NbVO4 (P2/c) by r2SCAN+U → average Nb vibrational frequency ω_av 242 cm^-1, average V vibrational frequency ω_av 281 cm^-1, average O vibrational frequency ω_av 445 cm^-1
filled skutterudite CeRu4As12 by r2SCAN → average Ce vibrational frequency ω_av 72 cm^-1, average Ru vibrational frequency ω_av 205 cm^-1, average As vibrational frequency ω_av 193 cm^-1
CoAsO4 (I4_1md) by r2SCAN+U → average Co vibrational frequency ω_av 361 cm^-1, average As vibrational frequency ω_av 305 cm^-1, average O vibrational frequency ω_av 544 cm^-1
YS2 (P2_1/c) by r2SCAN → average Y vibrational frequency ω_av 139 cm^-1, average S vibrational frequency ω_av 239 cm^-1
BaGa2Ge2O8 (P2_1/c) by r2SCAN → average Ba vibrational frequency ω_av 94 cm^-1, average Ga vibrational frequency ω_av 254 cm^-1, average Ge vibrational frequency ω_av 302 cm^-1, average O vibrational frequency ω_av 467 cm^-1
ordered MnSe1.5S0.5 (Pm) by r2SCAN+rVV10 → average Mn vibrational frequency ω_av 216 cm^-1, average Se vibrational frequency ω_av 145 cm^-1, average S vibrational frequency ω_av 240 cm^-1
MgGe2O5 (P-1) by r2SCAN → average Mg vibrational frequency ω_av 304 cm^-1, average Ge vibrational frequency ω_av 291 cm^-1, average O vibrational frequency ω_av 505 cm^-1
Ba3Zr2S7 (P42/mnm) by r2SCAN+rVV10 → average Ba vibrational frequency ω_av 74 cm^-1, average Zr vibrational frequency ω_av 165 cm^-1, average S vibrational frequency ω_av 206 cm^-1
BaSrCaSeO6 (F-43m) by r2SCAN → average Ba vibrational frequency ω_av 117 cm^-1, average Sr vibrational frequency ω_av 99 cm^-1, average Ca vibrational frequency ω_av 271 cm^-1, average Se vibrational frequency ω_av 329 cm^-1, average O vibrational frequency ω_av 415 cm^-1
CuCr(PO4)2 (P2_1/m) by r2SCAN+U → average Cu vibrational frequency ω_av 217 cm^-1, average Cr vibrational frequency ω_av 304 cm^-1, average P vibrational frequency ω_av 605 cm^-1, average O vibrational frequency ω_av 517 cm^-1
Lu6WO12 (R-3) by r2SCAN → average Lu vibrational frequency ω_av 136 cm^-1, average W vibrational frequency ω_av 187 cm^-1, average O vibrational frequency ω_av 438 cm^-1
Cu2HgGeTe3S (Cm) by r2SCAN+rVV10 → average Cu vibrational frequency ω_av 122 cm^-1, average Hg vibrational frequency ω_av 59 cm^-1, average Ge vibrational frequency ω_av 179 cm^-1, average Te vibrational frequency ω_av 116 cm^-1, average S vibrational frequency ω_av 251 cm^-1
Mg3CrN4 (Pmn2_1) by r2SCAN → average Mg vibrational frequency ω_av 316 cm^-1, average Cr vibrational frequency ω_av 413 cm^-1, average N vibrational frequency ω_av 543 cm^-1
CaY2O4 (Cmcm) by r2SCAN → average Ca vibrational frequency ω_av 197 cm^-1, average Y vibrational frequency ω_av 197 cm^-1, average O vibrational frequency ω_av 377 cm^-1
Ba2Cu3VS6 (C2/c) by r2SCAN → average Ba vibrational frequency ω_av 64 cm^-1, average Cu vibrational frequency ω_av 124 cm^-1, average V vibrational frequency ω_av 313 cm^-1, average S vibrational frequency ω_av 231 cm^-1
Na2Pd3O4 (Immm) by r2SCAN → average Na vibrational frequency ω_av 209 cm^-1, average Pd vibrational frequency ω_av 198 cm^-1, average O vibrational frequency ω_av 452 cm^-1
AgCuHgSiSe4 (I-4) by r2SCAN → average phonon frequency 149 cm^-1, Debye characteristic temperature from the first moment of the phonon spectrum 286 K, widest phononic band gap 156 cm^-1, zero-point energy 27.7 meV per atom, mass-specific isochoric heat capacity at 298 K 0.262 J/(g K)
ordered Hf0.5Ti0.5O2 (P2_12_12) by r2SCAN → average Hf vibrational frequency ω_av 156 cm^-1, average Ti vibrational frequency ω_av 290 cm^-1, average O vibrational frequency ω_av 444 cm^-1
LiSbO3 (Pnna) by r2SCAN → average Li vibrational frequency ω_av 340 cm^-1, average Sb vibrational frequency ω_av 241 cm^-1, average O vibrational frequency ω_av 471 cm^-1
double perovskite La2CoFeO6 (R-3) by r2SCAN+U → average La vibrational frequency ω_av 128 cm^-1, average Co vibrational frequency ω_av 325 cm^-1, average Fe vibrational frequency ω_av 268 cm^-1, average O vibrational frequency ω_av 397 cm^-1
CuZnF4 (C2/c) by r2SCAN → average Cu vibrational frequency ω_av 210 cm^-1, average Zn vibrational frequency ω_av 184 cm^-1, average F vibrational frequency ω_av 301 cm^-1
Rb2GeS3 (C2/m) by r2SCAN+rVV10 → average Rb vibrational frequency ω_av 70 cm^-1, average Ge vibrational frequency ω_av 208 cm^-1, average S vibrational frequency ω_av 215 cm^-1
ordered CdTe0.5Se0.25S0.25 (I-42m) by r2SCAN+rVV10 → average Cd vibrational frequency ω_av 96 cm^-1, average Te vibrational frequency ω_av 111 cm^-1, average Se vibrational frequency ω_av 141 cm^-1, average S vibrational frequency ω_av 236 cm^-1
Y5ScN6 (C2/m) by r2SCAN → average Y vibrational frequency ω_av 192 cm^-1, average Sc vibrational frequency ω_av 224 cm^-1, average N vibrational frequency ω_av 411 cm^-1
CoAsS (P2_13) by r2SCAN → average Co vibrational frequency ω_av 262 cm^-1, average As vibrational frequency ω_av 214 cm^-1, average S vibrational frequency ω_av 327 cm^-1
Ba3SrRe2O9 (P6_3/m) by r2SCAN → average Ba vibrational frequency ω_av 90 cm^-1, average Sr vibrational frequency ω_av 169 cm^-1, average Re vibrational frequency ω_av 198 cm^-1, average O vibrational frequency ω_av 373 cm^-1
YMn8Fe4 (Cm) by r2SCAN → average Y vibrational frequency ω_av 137 cm^-1, average Mn vibrational frequency ω_av 183 cm^-1, average Fe vibrational frequency ω_av 204 cm^-1
ZnAl2S4 (Fd-3m) by r2SCAN → average Zn vibrational frequency ω_av 151 cm^-1, average Al vibrational frequency ω_av 286 cm^-1, average S vibrational frequency ω_av 279 cm^-1
PtSnSe (P2_13) by r2SCAN → average Pt vibrational frequency ω_av 126 cm^-1, average Sn vibrational frequency ω_av 148 cm^-1, average Se vibrational frequency ω_av 172 cm^-1
Sr5Sb3 (P6_3/mcm) by r2SCAN+rVV10 → average phonon frequency 96 cm^-1, Debye characteristic temperature from the first moment of the phonon spectrum 185 K, widest phononic band gap 0 cm^-1, zero-point energy 17.9 meV per atom, mass-specific isochoric heat capacity at 298 K 0.243 J/(g K)
Cs2NaCo(CN)6 (P2_1/c) by r2SCAN → average Cs vibrational frequency ω_av 45 cm^-1, average Na vibrational frequency ω_av 183 cm^-1, average Co vibrational frequency ω_av 341 cm^-1, average C vibrational frequency ω_av 732 cm^-1, average N vibrational frequency ω_av 503 cm^-1
YCu4Al8 (I4/mmm) by r2SCAN → average Y vibrational frequency ω_av 151 cm^-1, average Cu vibrational frequency ω_av 152 cm^-1, average Al vibrational frequency ω_av 262 cm^-1